Fm3̄m Ni(111)/P6₃/mmc LiNbO₂(0001) | r²SCAN+rVV10 | shortest distance across the interface 2.46 angstrom | interface dipole 3.22 eV
Fm3̄m Pt(100)/P2₁/c As₂S₃(010) | r²SCAN+rVV10 | shortest distance across the interface 2.22 angstrom | interface dipole 0.768 eV
I41md NbP(103) on Pnma Sb2S3(101) | r²SCAN+rVV10 | shortest distance across the interface 2.48 angstrom | interface dipole -0.0160 eV
P6₃/mmc Ti(0001)/Immm CsS(011) | r²SCAN+rVV10 | shortest distance across the interface 2.34 angstrom | interface dipole 1.57 eV
I4/mcm CuAl2(101) on Fm-3m RbI(100) | r²SCAN+rVV10 | shortest distance across the interface 3.12 angstrom | interface dipole 1.03 eV
Cmcm Y₃Ge₄(001)/I222 Ag₂BaSnS₄(010) | r²SCAN+rVV10 | shortest distance across the interface 2.57 angstrom | interface dipole -1.86 eV
Fm3̄m Ag(111)/Pnma Ca₂GeO₄(010), coincidence cell 2 | r²SCAN+rVV10 | shortest distance across the interface 2.37 angstrom | interface dipole 1.48 eV
Pm3̄m BaMoO₃(100)/P2₁/c La₂SiO₅(101̄) | r²SCAN+rVV10 | shortest distance across the interface 2.07 angstrom | interface dipole 0.0769 eV
P4/mmm Ba₂Nb₅O₉(001)/I4/m Ga₂Te₅(121) | r²SCAN+rVV10 | shortest distance across the interface 3.43 angstrom | interface dipole -2.67 eV
Fm3̄m Cs₂PbCl₆(100)/Ia3̄ In₂O₃(100) | r²SCAN+rVV10 | shortest distance across the interface 2.11 angstrom
I4̄3m Pd₁₆S₇(110)/P2₁/c As₂Se₃(010) | r²SCAN+rVV10 | shortest distance across the interface 2.34 angstrom | interface dipole 0.241 eV
I4/mmm TiAl₃(001)/Fm3̄m GeTe(100) | r²SCAN+rVV10 | shortest distance across the interface 2.64 angstrom | interface dipole 0.119 eV
Pm3̄m CuAu₃(100)/R3m InSe(0001) | r²SCAN+rVV10 | shortest distance across the interface 2.55 angstrom | interface dipole 0.538 eV
P42/mnm TaO2(100) on Pm-3m CsPbCl3(110) | r²SCAN+rVV10 | shortest distance across the interface 2.48 angstrom | interface dipole 1.01 eV
Pnma ZrPtGe(001)/C2/c YNbO₄(221̄) | r²SCAN+rVV10 | shortest distance across the interface 2.18 angstrom | interface dipole 0.137 eV
C2/m Pt3Si(10-1) on Fd-3m MgAl2O4(110) | r²SCAN+rVV10 | shortest distance across the interface 1.66 angstrom | interface dipole 0.910 eV